SiC [P6_3mc, #186], sodium interstitial at the (0001)-plane quadruple Shockley fault (4SSF) with stacking sequence (4,4), polytype 4H, Zhdanov numbers along the outward normal of the Si face, net charge +1
functional: r2SCAN (VASP)
remark: not checked against measurements; uncertain by about 0.01 eV from the potential step across the fault
fault segregation energy, minimum-energy site near the middle of the polar fault, negative for attraction, relative to the guest's lower-energy side: 0.125 eV

Ta [Im-3m, #229], substitutional Zn on the Ta site at the maximum of the generalized stacking fault energy (GSFE) curve for 1/2[1-11] slip on the (110) plane
functional: r²SCAN
remark: not checked against measurements
segregation energy at the site closest to the fault plane (negative = bound): -0.130 eV
Δγ per 1% of sites (dilute random solution estimate): -3.2 mJ/m²

ZnS [F-43m, #216], Li in an interstitial site at the intrinsic (111) stacking fault, q = +1
functional: r²SCAN
remark: not checked against measurements
minimum segregation energy over sites in the planar fault, for the side of the polar fault on which the defect has the lower energy, negative if bound to the fault: 0.046 eV
dopant segregation energy at the most favorable site near the fault, taken from the side of the polar fault with the lower dopant energy, negative values meaning segregation is favored: 0.014 eV

C [Fd-3m], O on C's site at the intrinsic stacking fault on (111), charge 0
functional: PBEsol on rescaled r2SCAN geometries (VASP)
remark: not checked against measurements
segregation energy at the site closest to the fault plane (negative = bound): -0.370 eV

Sb in place of one Si atom 0.4 Å below the Sc-terminated ScSi(010) surface, axes c < a < b, Sb relaxes off the site
functional: rev-vdW-DF2
remark: this method missed its lab check on pure metals; run without spin, though it may be magnetic; reference state: run without spin, though it may be magnetic
segregation energy E_seg with respect to the same type of site at a depth of 5.4 Å (negative if this site is favoured): -0.78 eV

Ti [P63/mmc], Mo on Ti's site at the top of the slip by 1/3[-12-10] on (10-10)
functional: RPBE on r2SCAN geometries
remark: not checked against measurements
segregation energy at the site closest to the fault plane (negative = bound): -0.328 eV
minimum segregation energy among sites near the fault, negative if attractive: -0.386 eV

Hf [P6_3/mmc, #194], substitutional Ni solute on the Hf site at the (0001) deformation fault (I2)
functional: PBEsol on r2SCAN geometries
remark: not checked against measurements; the reference site may not be converged; a lower structure may be missing
segregation energy at the site closest to the fault plane (negative = bound): -0.074 eV
minimum segregation energy among sites near the fault, negative if attractive: -0.185 eV